Calculated properties

| crystal | functional | remark | result |
|---|---|---|---|
| tetragonal InGaSb2(100) [zincblende (110)]/rhombohedral CaPtF6(01-12) junction | r²SCAN+rVV10 with HSE06 band edges | - | VBO (InGaSb2 relative to CaPtF6) 3.99 eV; CBO (InGaSb2 relative to CaPtF6) -0.55 eV |
| cubic LaMg2(111)/cubic Laves phase ZrW2(111) | r²SCAN+rVV10 | - | work of separation W_sep 3.54 J/m2; shortest nearest-neighbour distance across the interface 2.85 angstrom; work function of LaMg2 minus that of ZrW2 -1.23 eV |
| cubic GeTe(100)/orthorhombic In4Se3(010) | r²SCAN+rVV10 | - | work of separation W_sep 0.34 J/m2; shortest nearest-neighbour distance across the interface 2.86 angstrom; potential step due to the interface dipole -0.05 eV |
| TaN on β-Ga2O3(001) | r²SCAN with HSE06 band edges | this method failed its lab check | φBn -0.03 eV; φBp 4.22 eV |
| F-43m AlP(100) on I-42m Cu2HgSiTe4(001) | r²SCAN+rVV10 | - | work of separation W_sep 0.67 J/m2; shortest nearest-neighbour distance across the interface 2.22 angstrom; potential step due to the interface dipole 0.69 eV |
| junction between β-AlIn0.5Ga0.5O3 and β-Ga2O3 (substrate: β-AlIn0.5Ga0.5O3(010)) | a dielectric-dependent hybrid with spin–orbit coupling | this method failed a lab check: barrier for holes | VBO (β-AlIn0.5Ga0.5O3 relative to β-Ga2O3) -0.080 eV |
| film of fcc Rh(100) on scheelite-type CaZnF4(001) | r²SCAN+rVV10 with HSE06 band edges | this method failed a lab check: a barrier's change between two metals on one substrate | φBn 2.47 eV; φBp 5.35 eV |
| rhombohedral Bi3Se4(0001)/orthorhombic Ni2Ge(101) | r²SCAN+rVV10 | - | work of separation W_sep 1.47 J/m2; shortest nearest-neighbour distance across the interface 2.27 angstrom; work function of Bi3Se4 minus that of Ni2Ge -0.13 eV |
| 1L-HfNI/1L-HfS2 | r²SCAN+rVV10 with HSE06 band edges | - | CBO (HfNI relative to HfS2) 1.004 eV |
| film of orthorhombic Co2Si(001) on hexagonal WSe2(0001) | r²SCAN+rVV10 with HSE06 band edges | this method failed a lab check: a barrier's change between two metals on one substrate | φBn 0.75 eV; φBp 0.66 eV |
| orthorhombic PtGe(001)/cubic ZrOS(100) | r²SCAN+rVV10 | this method failed a lab check: work of separation | work of separation W_sep 1.66 J/m2 |
| Ti2In5 contact to 4H-SiC(000-1) | r²SCAN with HSE06 band edges | this method failed its lab check | φBn 1.69 eV; φBp 1.45 eV |
| Cmcm ZrTe5(010) on Fddd BaAu2P4(011) | r²SCAN+rVV10 | this method failed a lab check: work of separation | work of separation W_sep 0.43 J/m2 |
| film of oP10-CrB4(100) on trigonal La2O3(0001) | r²SCAN+rVV10 with HSE06 band edges | this method failed a lab check: a barrier's change between two metals on one substrate | φBn 1.83 eV; φBp 3.45 eV |
| P4/mmm MnPd(001) on P-4m2 InGaP2(001) [zincblende (100)] | r²SCAN+rVV10 with HSE06 band edges | this method failed a lab check: a barrier's change between two metals on one substrate | φBn 1.37 eV; φBp 0.41 eV |
| hexagonal La(0001)/hexagonal MoTe2(0001) | r²SCAN+rVV10 | - | shortest nearest-neighbour distance across the interface 3.23 angstrom; potential step due to the interface dipole -0.83 eV |